{"formula": "HfZr₃O", "sg": "Pm-3m, no. 221", "case": "(110) face, outermost layer half a plane of Zr, subsurface HfZrO", "xc": "r2SCAN", "outer atoms move out from slab middle (Zr) [Å]": -0.19}
{"formula": "USb2O6", "sg": "C2/m", "case": "(001) surface, ending in O over Sb", "xc": "r2SCAN+rVV10", "outer atoms move out from slab middle (O) [Å]": -0.07}
{"formula": "Ba₂Pt₂Ag", "sg": "Immm, no. 71", "case": "(001) face, outermost layer Ba, subsurface Pt₂Ag", "xc": "r2SCAN", "outer atoms move out from slab middle (Ba) [Å]": -0.08}
{"formula": "Ca₂IrO₄", "sg": "Cmmm, no. 65", "case": "(110) face, outermost layer half a plane of Ca, subsurface O", "xc": "r2SCAN", "outer atoms move out from slab middle (Ca) [Å]": -0.33}
{"formula": "Mg₃WN₄", "sg": "Pmn2₁, no. 31", "case": "(010) face, outermost layer Mg₂N₂, subsurface MgWN", "xc": "r2SCAN", "outer atoms move out from slab middle (N) [Å]": -0.06, "outer atoms move out from slab middle (Mg) [Å]": -0.23}
{"formula": "ordered ZnTe₀.₅Se₀.₅", "sg": "I-42d, no. 122", "case": "(001) face, outermost layer half a plane of Zn, subsurface TeSe", "xc": "r2SCAN+rVV10", "outer atoms move out from slab middle (Zn) [Å]": -1.27}
{"formula": "Zr₂NiP", "sg": "P2₁/m, no. 11", "case": "(001) face, outermost layer Zr, subsurface P", "xc": "r2SCAN", "outer atoms move out from slab middle (Zr) [Å]": -0.37}
{"formula": "ZrCuSiAs-type LaMnAsO", "sg": "P4/nmm", "case": "(100) surface, ending in LaMnAsO over LaMnAsO", "xc": "r2SCAN", "outer atoms move out from slab middle (La) [Å]": -0.20, "outer atoms move out from slab middle (Mn) [Å]": -0.21, "outer atoms move out from slab middle (As) [Å]": -0.04, "outer atoms move out from slab middle (O) [Å]": -0.07}
{"formula": "ThCr2B6", "sg": "Immm", "case": "(121) surface, ending in 2 B over CrB", "xc": "r2SCAN", "outer atoms move out from slab middle (B) [Å]": -0.12}
{"formula": "EuCu2Sn2", "sg": "C2/m", "case": "(100) surface, ending in half a plane of Eu over Sn", "xc": "r2SCAN", "outer atoms move out from slab middle (Eu) [Å]": -0.46}
{"formula": "CaCuBi", "sg": "P63/mmc", "case": "(10-10) surface, ending in Cu (out of CuBi) over Bi (out of CuBi) and 2 Ca", "xc": "r2SCAN+rVV10", "outer atoms move out from slab middle (Cu) [Å]": -0.35}
{"formula": "Sc₁₀Ge₆C", "sg": "P-31m, no. 162", "case": "(10-10) face, outermost layer 2 Ge, subsurface 2 Sc", "xc": "r2SCAN", "outer atoms move out from slab middle (Ge) [Å]": -0.04}
{"formula": "Mg₄In₂N", "sg": "I4₁/amd, no. 141", "case": "(101) face, outermost layer Mg, subsurface MgN, Mg and In", "xc": "r2SCAN", "outer atoms move out from slab middle (Mg) [Å]": -0.28}
{"formula": "Pt", "sg": "Fm-3m", "case": "(111) surface, ending in Pt over Pt", "xc": "r2SCAN", "outer atoms move out from slab middle (Pt) [Å]": 0.01}
{"formula": "nickel selenite", "sg": "Pnma, no. 62", "case": "(001) face, outermost layer O, subsurface 2 O", "xc": "r2SCAN+U", "outer atoms move out from slab middle (O) [Å]": -0.13}
{"formula": "LaNiRhSbP", "sg": "P4/nmm, no. 129", "case": "(101) face, outermost layer La, subsurface NiP", "xc": "r2SCAN", "outer atoms move out from slab middle (La) [Å]": -0.24}
{"formula": "Ti₂V₂Ru", "sg": "I4/mmm, no. 139", "case": "(103) face, outermost layer V, subsurface Ti", "xc": "r2SCAN", "outer atoms move out from slab middle (V) [Å]": -0.22}
{"formula": "magnesium antimonide", "sg": "P-3m1, no. 164", "case": "(0001) face, outermost layer half a plane of Mg, subsurface Sb", "xc": "r2SCAN+rVV10", "outer atoms move out from slab middle (Mg) [Å]": -0.90}
{"formula": "delafossite copper scandium oxide", "sg": "R-3m, no. 166", "case": "(01-15) face, outermost layer half a plane of Cu, subsurface ScO₂", "xc": "r2SCAN", "outer atoms move out from slab middle (Cu) [Å]": -0.85}
{"formula": "AlV4S8", "sg": "F-43m", "case": "(100) surface, ending in 4 S over 2 V", "xc": "r2SCAN", "outer atoms move out from slab middle (S) [Å]": 0.06}
{"formula": "LiBrO₄·H₂O", "sg": "C2/c, no. 15", "case": "(101) face, outermost layer half a plane of O, subsurface half a plane of O and H", "xc": "r2SCAN", "outer atoms move out from slab middle (O) [Å]": 0.08}
{"formula": "Mn3SiO4F2", "sg": "Pnma", "case": "(100) surface, ending in 2 F over MnO", "xc": "r2SCAN+U", "outer atoms move out from slab middle (F) [Å]": -0.12}
{"formula": "cobalt arsenide", "sg": "Pnma, no. 62", "case": "(101) face, outermost layer As, subsurface Co₂As", "xc": "r2SCAN", "outer atoms move out from slab middle (As) [Å]": -0.03}
{"formula": "BaZn₂V₂O₈", "sg": "P-3, no. 147", "case": "(0001) face, outermost layer half a plane of Ba, subsurface 3 O", "xc": "r2SCAN", "outer atoms move out from slab middle (Ba) [Å]": -0.66}